Simulation summary

LAK predicts that PbSbAsO₆ in P312 has a hole mass (harmonic mean over directions) of 0.662 m_e and an energy of mixing from PbSb2O6 and PbAs2O6 in the P-31m structure of 14.60 meV/atom.

PET-OMat-S (machine-learned potential) gives Ag4AlIn3Te8 in C2 a formation energy of -0.3 eV per atom.

LDA gives Hg4Te3S in P-43m a formation energy of -0.2 eV per atom.

LDA predicts that the (1 0 0) SnSi₃ surface in P2/m (5.7 Å film, hydrogen-capped) (remark: doubtful: it includes the strain energy of another functional's geometry) has a surface energy relative to the bulk and H2 molecules of 0.120 J/m².